Calculated properties

At the scalar-relativistic PBE0 level, the F–Mn pair (neutral atoms, isolated) (lowest potential curve found, separated-atom asymptote set to zero) (remark: not checked against measurements) shows an interaction energy (1.5 Å apart) of -2.756 eV.